DFT results

[RPBE on r2SCAN geometries] AlOs [Pm-3m], gallium impurity atoms dissolved, chemical potentials bounded by the elemental phases or spontaneous vacancy formation, competing compounds not considered (remark: the same calculation in r2SCAN missed its lab check; this route is in doubt): equilibrium activation energy for diffusion by the Os vacancy mechanism, relative to its most stable site (Os-rich limit) = 4.11 eV, activation energy for Al-vacancy-mediated diffusion at equilibrium under Os-rich conditions, referenced to the most stable site = 5.46 eV, activation energy for Os-vacancy-mediated diffusion at equilibrium under Al-rich conditions, referenced to the most stable site = 3.18 eV, equilibrium activation energy for diffusion by the Al vacancy mechanism, relative to its most stable site (Al-rich limit) = 7.42 eV